Computed values

rhombohedral ordered PtAs1.75Sb0.25 (R3) | MACE-MPA-0 (machine-learned potential) | Hill shear modulus: 63.28 GPa | polycrystalline Young's modulus (Hill): 163.2 GPa | elastic stiffness constant C11: 213.3 GPa | elastic stiffness constant C12: 84.46 GPa | elastic stiffness constant C13: 91.74 GPa | elastic stiffness constant C33: 198.0 GPa
orthorhombic ordered MnP0.5As0.5 (Pmn21) | MACE-MPA-0 (machine-learned potential) | Hill shear modulus: 97.83 GPa | polycrystalline Young's modulus (Hill): 228.5 GPa